Computed values

Within r2SCAN+rVV10, the etch step (*Ge)2(*GeF)GeF + H2O(g) → (*Ge)2(*GeF)Ge(OH) + HF(g) (H2O replacing F) on F/Ge(100)-(2×1) with F-Ge-Ge-F dimers (1.28 nm² cell) is found to have a Ge-O distance at the transition state (a bond that the reaction forms) of 1.98 Å, a F-H distance at the transition state (a bond that the reaction forms) of 1.49 Å, a scissile O–H bond length in the transition structure of 1.03 angstrom and a scissile Ge–F bond length in the transition structure of 2.26 angstrom.